When Co3Ni (P63/mmc) is calculated with optB88-vdW, the N(E) within ~0.2 eV of E$_{F}$ is 0.680 states/eV per atom, the spin polarisation of the electronic states near the Fermi level is -54.48 % and the maximum local spin moment is 1.571 Bohr magnetons.
When Fe$_{2}$Ga$_{2}$S$_{5}$ (P$\bar{3}$m1) is calculated with PBEsol+SOC (remark: not the ground state), the N(E) within ~0.2 eV of E$_{F}$ is 0.803 states/eV per atom, the maximum local spin moment is 3.243 Bohr magnetons and the largest orbital moment magnitude on any atom is 0.107 Bohr magnetons.
When Ca$_{2}$MnBiO$_{6}$ (C2/m) (uniaxial [010] strain of -2.4%) is calculated with WC, the N(E) within ~0.2 eV of E$_{F}$ is 0.274 states/eV per atom, the spin polarisation of the electronic states near the Fermi level is 26.63 % and the maximum local spin moment is 2.617 Bohr magnetons.
When HfN (P$\bar{6}$2m) (biaxial ε$_{∥}$ = +1.5%, (0001) plane) is calculated with DFT (r2SCAN) (remark: doubtful: the average over energy may be far from the value at the Fermi level itself, and can even change the other way), the N(E) within ~0.2 eV of E$_{F}$ is 0.585 states/eV per atom.
We ran AM05 on face-centered cubic Ti and found that its N(E) within ~0.2 eV of E$_{F}$ is 1.629 states/eV per atom and its ⟨v$_{F}$⟩ is 3.578 10⁵ m/s.
We ran r2SCAN-L on Cr3B4 (Immm) and found that its N(E) within ~0.2 eV of E$_{F}$ is 0.657 states/eV per atom.
When RbKHgSb (P$\bar{6}$m2) is calculated with DFT-LDA, the N(E) within ~0.2 eV of E$_{F}$ is 0.548 states/eV per atom.
We ran r2SCAN+D3(BJ)-ATM on Ce2O2Cl5 (Cmmm) and found that its N(E) within ~0.2 eV of E$_{F}$ is 0.749 states/eV per atom.
When K$_{2}$BaIrO$_{5}$ (Immm) (+1% (001) biaxial strain, out-of-plane dimension fixed) is calculated with vdW-DF-cx, the N(E) within ~0.2 eV of E$_{F}$ is 0.811 states/eV per atom.
When LaRu$_{2}$GeSi (I4mm) is calculated with HLE17, the N(E) within ~0.2 eV of E$_{F}$ is 0.526 states/eV per atom.
When NbPd$_{2}$CoSi$_{4}$ (Pm) is calculated with DFT (r2SCAN), the N(E) within ~0.2 eV of E$_{F}$ is 0.344 states/eV per atom.
When Sr$_{2}$RuFeO$_{6}$ (C2/m) (uniaxial strain ∥ [100]: +1%, transverse dimensions constant) is calculated with DFT (PBEsol) (remark: doubtful: two programs disagree under PBEsol), the N(E) within ~0.2 eV of E$_{F}$ is 0.476 states/eV per atom, the spin polarisation of the electronic states near the Fermi level is 29.27 %, the maximum local spin moment is 2.917 Bohr magnetons and the E(ε) − E(0) is 0.905 meV atom⁻¹.